TiIrRhGa (F-43m); HSE06 hybrid DFT; computed E_gap 0.00 eV
TaAu4 (I4/mmm); r2SCAN meta-GGA; lattice constant a 2.936 angstrom; cell parameter along the c axis 20.27 angstrom; density 18.41 g/cc; avg. NN distance rNN 2.879 angstrom; mean Ta–neighbor distance (12 nearest neighbors) 2.880 angstrom
PtFe2 (Fm-3m); r2SCAN meta-GGA; net magnetization 2.36 μB/atom
ε1-Cu3Ge, -1.5% axial strain in the [001] direction; r2SCAN meta-GGA; volume per atom 12.3 Å3/atom
delta-Pd2Al3 (P-3m1); r2SCAN meta-GGA (remark: without LO-TO splitting); highest Γ-point phonon frequency 338 cm-1
Cs3KLi2P2 (Pm), +3.38% [001]/[010] shear strain; r2SCAN meta-GGA; total (electronic + ionic) dielectric constant 14.5
RhPt2Cu (Pmmm); r2SCAN meta-GGA; density of states within about 0.2 eV of the Fermi energy 1.218 states/eV per atom; mean Fermi speed 2.736 10⁵ m/s; Voigt–Reuss–Hill shear modulus 83.17 GPa; Hill Young's modulus EH 224.1 GPa; ν_VRH 0.347; longitudinal acoustic velocity (polycrystalline average) 4.651 km/s
Ti3Pd5 (P4/mmm), +1.6% biaxial (110) strain at constant perpendicular cell length; r2SCAN meta-GGA; computed E_gap 0.00 eV